## tetragonal MgHfIn₂(111) slab (P4/mmm)
RPBE results
remark: on (111), next to Hf
dissociative adsorption barrier of gas-phase H₂O (RPBE): 0.09 eV
RPBE activation energy for H₂O* dissociation: 0.55 eV
transition-state energy ETS for dissociative adsorption of H₂O with the RPBE functional: 0.09 eV